## Ag2S3 [Fdd2], (100) surface, 15.0 Å film
WC results
electron affinity: 4.39 eV

## Si4SeS3 [C2]
vdW-DF2 results
highest zone-centre vibration of the computed cell: 511.3 cm⁻¹
energy of mixing from SiS and SiSe in the C2/m structure: 1.652 meV/atom